Computed values

- gallium zinc oxide (amorphous, 2 Ga per 1 Zn), O atom (bonded to 3 Ga; 2.80 Å from the defect) at an O vacancy (charge +2; the missing O was bonded to 2 Ga and 1 Zn; nearest metals Zn at 2.2 Å, Ga at 2.9 Å, Ga at 3.4 Å, Ga at 3.4 Å and Zn at 3.4 Å): LAK on r2SCAN geometries (remark: such values missed their lab check; a learned potential made the glass; includes a lasting rearrangement of the glass) oxygen-17 quadrupolar coupling C_Q 5.06 MHz